Ca2InAlS5 (space group Cmc21), holes by HSE06 + SOC => Seebeck coefficient (1e+18 cm⁻³ doping, 300 K) 644 μV/K, Seebeck coefficient (1e+19 cm⁻³ doping, 300 K) 446 μV/K, Seebeck coefficient (1e+20 cm⁻³ doping, 300 K) 253 μV/K, Seebeck coefficient (1e+21 cm⁻³ doping, 300 K) 88 μV/K
Si2(CN2)N2 (space group Aea2, no. 41), holes in the valence band by r²SCAN + SOC => Seebeck coefficient (1e+18 cm⁻³ doping, 900 K) 857 μV/K, Seebeck coefficient (1e+19 cm⁻³ doping, 900 K) 658 μV/K, Seebeck coefficient (1e+20 cm⁻³ doping, 900 K) 460 μV/K, Seebeck coefficient (1e+21 cm⁻³ doping, 900 K) 264 μV/K
Ag3NbTe2Se2 (space group Cmm2, no. 35) by r²SCAN and r²SCAN+rVV10 => largest component of the Pockels tensor 1.17 pm/V, largest EO figure of merit n³r 18.9 pm/V, max. EO figure of merit n³r/ε_r (ε_r parallel to the field) 2.71 pm/V
TlAlSiO4 (space group Pnma), holes by r²SCAN + SOC => largest ratio of power factor to scattering time at room temperature 21 ×10¹⁰ W/(m K² s), largest ratio of power factor to scattering time at 600 K 27 ×10¹⁰ W/(m K² s), largest ratio of power factor to scattering time at 900 K 27 ×10¹⁰ W/(m K² s)